First-principles data

Task: estimate the DFT (r2SCAN) result for (Mg, Zr)-codoped wurtzite AlN (25% and 25% of cation sites, respectively) with alternating doped and undoped basal planes (stress-free, Al24Mg12Zr12N48 cell).
Answer: κ⊥ (static, perpendicular to c, fixed strain) 10.54 and static dielectric constant parallel to c at constant strain, ε∥^S 12.58

Task: estimate the DFT (PBEsol) result for wz-ZnO with Zr and compensating vacancies on 2.08% and 2.08% of the cation lattice sites, respectively (stress-free, one quasi-random Zn46ZrO48 cell) (remark: not checked against measurements).
Answer: κ⊥ (static, perpendicular to c, fixed strain) 10.07 and static dielectric constant parallel to c at constant strain, ε∥^S 12.83

Task: estimate the DFT (r2SCAN) result for wz-ZnO with Al and compensating vacancies on 4.17% and 2.08% of the cation lattice sites, respectively (stress-free, one quasi-random Zn45Al2O48 cell) (remark: not checked against measurements).
Answer: κ⊥ (static, perpendicular to c, fixed strain) 8.75 and static dielectric constant parallel to c at constant strain, ε∥^S 9.53

Q: What does DFT (PBEsol) give for (Ca, Ti)-codoped w-Al0.67Sc0.33N with Ca on 8.33% and Ti on 8.33% of cation sites (stress-free, one quasi-random Al24Sc16Ti4Ca4N48 cell)?
A: The κ⊥ (static, perpendicular to c, fixed strain) is 11.15 and the static dielectric constant parallel to c at constant strain, ε∥^S is 17.05.

Q: What does DFT (r2SCAN) give for w-ZnS:Ca with Ca at 25% of cation sites (stress-free, one quasi-random Zn36Ca12S48 cell) (remark: not checked against measurements)?
A: The κ⊥ (static, perpendicular to c, fixed strain) is 8.83, the static dielectric constant parallel to c at constant strain, ε∥^S is 10.09, the optical dielectric constant normal to the c-axis is 4.96 and the extraordinary component of the high-frequency dielectric tensor, E ∥ c is 5.04.

Task: estimate the DFT-LDA result for (Be, Si)-codoped w-GaN with Be on 4.17% and Si on 4.17% of cation sites (stress-free, one quasi-random Ga44Be2Si2N48 cell) (remark: not checked against measurements).
Answer: κ⊥ (static, perpendicular to c, fixed strain) 9.75 and static dielectric constant parallel to c at constant strain, ε∥^S 10.75